Calculated properties

With r²SCAN+rVV10, we obtain for CsLiZnTe2 in I-4m2 a net spin moment of 0.00 μB/atom.

Calculations on monoclinic Sc₅AsSe₅ in C2/m with isotropic Eliashberg theory in r²SCAN yield a T_c (iso. Eliashberg, r2SCAN, incl. any SOC correction) of 0.0 K.